First-principles data

Q: What does r2SCAN+U give for K2U3TaO12 (#12)?
A: The electron mass (along b) is 13 m_e.